Calculated properties

Crystal  Case  Method  Remark  Nearest-neighbour Al-Cu distance of the antisite atom [Å]  Shortest Al-Al bond length at the antisite atom [Å]  Voronoi volume of the Al antisite [Å^3]
Al substituting for Cu at the coincidence interface of Al-terminated θ-CuAl2(001) with TiN(001)  preferred site, one antisite defect in every 0.72 nm², 1:4 surface cells coincident, 0° twist, TiN lattice strained by 0.3% and 0.3%  r2SCAN  an idealized interface, with no sites tried inside the TiN  2.39  2.57  14.2